Crystal, Case, Method, Remark, Result
amorphous indium gallium zinc oxide with an atomic ratio of In:Ga:Zn = 5:1:3, "O atom (bonded to 1 In and 3 Zn; 3.41 Å from the defect) at an O vacancy holding two H (charge 0; as two H on metals; the missing O was bonded to 3 In and 1 Zn; nearest metals In at 2.0 Å, In at 2.5 Å, Zn at 2.5 Å, In at 2.7 Å and In at 2.8 Å)", r2SCAN meta-GGA, such values missed their lab check; a learned potential made the glass; includes a lasting rearrangement of the glass, quadrupole coupling C_Q of ¹⁷O 3.00 MHz; field-gradient asymmetry η 0.38
CH3NHCH on Ni-terminated delta-Ni2Si(100) (axes b < a < c), -, optB88-vdW//rev-vdW-DF2, the same calculation in rev-vdW-DF2 missed its lab check, "formation energy (against CH4(g), NH3(g) and H2(g)) 1.77 eV"
*CCHCHCHCCC + *O → *CCCHCHCCC + *OH on Mo(110), -, rev-vdW-DF2, "this method missed its lab check; the barrier may be far too high, as the path may not begin at the reactant's lowest pose", activation barrier from the separately adsorbed reactants 1.85 eV
CdCl3(OH)²⁻ ion in water solution, "T-4 geometry, singlet spin state", B3LYP-D4/C-PCM with no outer waters, -, highest harmonic wavenumber 3799 cm-1
amorphous indium gallium zinc oxide with an atomic ratio of In:Ga:Zn = 2:1:1, "O atom (bonded to 2 In and 1 Ga at 1.86 to 2.08 Å), no defects, quench #1", r2SCAN meta-GGA, such values missed their lab check; a learned potential made the glass, quadrupole coupling C_Q of ¹⁷O 4.33 MHz; field-gradient asymmetry η 0.43
bare Cu(111), "reaction Hf(NMe2)4 → C8H23HfN4* + H* (by C-H scission; Hf(NMe2)4 = tetrakis(dimethylamido)hafnium) at a full inhibitor layer of 3-hexyne (bound by hexyne → C6H9* + ½ H2; 2.7 per nm²), 1.48 nm² cell, gas at 10 Pa", transition-state theory on rev-vdW-DF2//r²SCAN+rVV10, "not checked against measurements; a product has no bond to the surface, and might desorb; an unconfirmed saddle; the inhibitors move aside, over an unknown barrier; with estimated vibrations", log10 of the reverse rate constant in s⁻¹ (250 °C) 12.2
substitutional F at the O site in amorphous InGaZnO4, "at an O site originally bonded to Ga at 1.92 Å, Zn at 2.00 Å, Ga at 2.11 Å, In at 2.25 Å, Fermi level at the conduction band minimum, against ½F2 and ½O2", HSE06 (relaxed in HSE06), a learned potential made the glass; not checked against measurements; one site in one model, formation energy (charge +1) -0.86 eV; formation energy (charge -1) 0.53 eV
gas-phase ion-pair formation e⁻ + In(NMe2) → In⁺ + NMe2⁻ + e⁻, -, CCSD(T)//ωB97X-D3(BJ), not checked against measurements, thermochemical threshold energy at 0 K 7.77 eV